Calculated properties

| crystal | system | functional | remark | adsorption energy (negative if bound) [eV] |
|---|---|---|---|---|
| Zr(NEt2)4 adsorbed on α-cristobalite SiO2(101) with 4.9 single silanols per nm² | coverage 0.61 per nm², intact | ωB97M-V//r²SCAN+rVV10 | the same calculation in r2SCAN+rVV10 missed its lab check; at best metastable, as a reacted form is lower in r2SCAN+rVV10 | -1.24 |